First-principles data

- tetragonal Pd$_6$NbMg in P4/mmm, No. 123: r²SCAN 450 nm reflectance 62 %, 550 nm reflectance 63 %, 633 nm reflectance 63 %, 650 nm reflectance 63 %
- tetragonal GaCoSr in P4/nmm, No. 129: r2SCAN+rVV10 450 nm reflectance 43 %, 550 nm reflectance 50 %, 633 nm reflectance 55 %, 650 nm reflectance 54 %
- trigonal Sn$_2$VNb$_3$C$_2$ in P3m1, No. 156: r²SCAN 450 nm reflectance 46 %, 550 nm reflectance 47 %, 633 nm reflectance 50 %, 650 nm reflectance 51 %
- hexagonal Ag$_6$LaSr$_2$ in P6/mmm, No. 191: r²SCAN 450 nm reflectance 53 %, 550 nm reflectance 62 %, 633 nm reflectance 64 %, 650 nm reflectance 63 %
- tetragonal IrNi$_3$La$_2$Ge$_4$ in P4mm, No. 99: r²SCAN 450 nm reflectance 37 %, 550 nm reflectance 49 %, 633 nm reflectance 53 %, 650 nm reflectance 53 %
- orthorhombic Mn$_3$B$_4$ in Immm, No. 71: r²SCAN 450 nm reflectance 48 %, 550 nm reflectance 51 %, 633 nm reflectance 53 %, 650 nm reflectance 53 %
- orthorhombic Bi$_2$Ir$_2$Zr$_5$ in Cmce, No. 64: r²SCAN 450 nm reflectance 45 %, 550 nm reflectance 45 %, 633 nm reflectance 48 %, 650 nm reflectance 49 %
- monoclinic Zn$_3$Au$_2$Pt in C2/c, No. 15: r²SCAN 450 nm reflectance 49 %, 550 nm reflectance 64 %, 633 nm reflectance 62 %, 650 nm reflectance 62 %
- orthorhombic ZnAu$_2$AgCa$_2$ in Ibam, No. 72: r²SCAN 450 nm reflectance 64 %, 550 nm reflectance 67 %, 633 nm reflectance 67 %, 650 nm reflectance 66 %
- orthorhombic In$_3$AsS$_2$ in Immm, No. 71: r²SCAN 450 nm reflectance 36 %, 550 nm reflectance 24 %, 633 nm reflectance 28 %, 650 nm reflectance 35 %
- monoclinic NiNbS$_2$ in P2$_1$/c, No. 14: r2SCAN+rVV10 450 nm reflectance 40 %, 550 nm reflectance 38 %, 633 nm reflectance 40 %, 650 nm reflectance 40 %
- YRhPdSi2 in I-4m2: r²SCAN 450 nm reflectance 43 %, 550 nm reflectance 53 %, 633 nm reflectance 60 %, 650 nm reflectance 61 %
- tetragonal Sn$_2$TaTi$_5$ in I4/mmm, No. 139: r²SCAN 450 nm reflectance 49 %, 550 nm reflectance 53 %, 633 nm reflectance 50 %, 650 nm reflectance 49 %
- cubic yttrium trihydride: r²SCAN 450 nm reflectance 39 %, 550 nm reflectance 40 %, 633 nm reflectance 41 %, 650 nm reflectance 41 %
- monoclinic BiAuLa in C2/m, No. 12: r2SCAN+rVV10 450 nm reflectance 51 %, 550 nm reflectance 51 %, 633 nm reflectance 55 %, 650 nm reflectance 54 %
- Sc2MgTiC in P4/mmm: r²SCAN 450 nm reflectance 49 %, 550 nm reflectance 47 %, 633 nm reflectance 47 %, 650 nm reflectance 47 %
- tetragonal Ga$_2$MoTi$_5$ in P-4m2, No. 115: r²SCAN 450 nm reflectance 54 %, 550 nm reflectance 58 %, 633 nm reflectance 61 %, 650 nm reflectance 61 %
- tetragonal Mg$_2$SrGe$_2$ in I4/mmm, No. 139: r²SCAN 450 nm reflectance 47 %, 550 nm reflectance 51 %, 633 nm reflectance 50 %, 650 nm reflectance 49 %
- trigonal Ga$_2$Au$_2$AgSr in P-3m1, No. 164: r²SCAN 450 nm reflectance 52 %, 550 nm reflectance 65 %, 633 nm reflectance 67 %, 650 nm reflectance 68 %
- rhombohedral Sb$_4$Te$_2$S in R-3m, No. 166: r2SCAN+rVV10 450 nm reflectance 65 %, 550 nm reflectance 63 %, 633 nm reflectance 59 %, 650 nm reflectance 59 %
- monoclinic NiZr$_3$Ge$_3$ in C2/m, No. 12: r²SCAN 450 nm reflectance 45 %, 550 nm reflectance 48 %, 633 nm reflectance 49 %, 650 nm reflectance 50 %
- orthorhombic La$_4$AsP$_2$O in Cmcm, No. 63: r2SCAN+rVV10 450 nm reflectance 31 %, 550 nm reflectance 32 %, 633 nm reflectance 30 %, 650 nm reflectance 30 %
- tetragonal Zn$_2$HfCa in P4/mmm, No. 123: r²SCAN 450 nm reflectance 52 %, 550 nm reflectance 54 %, 633 nm reflectance 53 %, 650 nm reflectance 54 %
- monoclinic Au$_4$Ag$_2$Sr$_3$ in C2/m, No. 12: r²SCAN 450 nm reflectance 51 %, 550 nm reflectance 56 %, 633 nm reflectance 50 %, 650 nm reflectance 49 %
- tetragonal Sn$_2$InLa$_2$ in P4/mbm, No. 127: r²SCAN 450 nm reflectance 52 %, 550 nm reflectance 52 %, 633 nm reflectance 53 %, 650 nm reflectance 53 %
- hexagonal Zr$_5$Si$_3$Sb in P6$_3$/mcm, No. 193: r²SCAN 450 nm reflectance 46 %, 550 nm reflectance 48 %, 633 nm reflectance 55 %, 650 nm reflectance 56 %
- tetragonal InRhTi in P4/mmm, No. 123: r²SCAN 450 nm reflectance 50 %, 550 nm reflectance 48 %, 633 nm reflectance 51 %, 650 nm reflectance 51 %
- Sr5Ga2Sn5 in C2/m: r²SCAN 450 nm reflectance 46 %, 550 nm reflectance 47 %, 633 nm reflectance 48 %, 650 nm reflectance 48 %
- cubic AuSr$_3$Ba in Pm-3m, No. 221: r²SCAN 450 nm reflectance 47 %, 550 nm reflectance 61 %, 633 nm reflectance 58 %, 650 nm reflectance 58 %
- Tl3InSn3S8 in R-3m: r2SCAN+rVV10 450 nm reflectance 29 %, 550 nm reflectance 29 %, 633 nm reflectance 31 %, 650 nm reflectance 30 %
- tetragonal In$_3$AgHf$_2$ in P4/mmm, No. 123: r²SCAN 450 nm reflectance 54 %, 550 nm reflectance 54 %, 633 nm reflectance 56 %, 650 nm reflectance 56 %
- tetragonal AlIn$_3$Zn$_4$Ca$_2$ in P-4m2, No. 115: r²SCAN 450 nm reflectance 57 %, 550 nm reflectance 60 %, 633 nm reflectance 59 %, 650 nm reflectance 58 %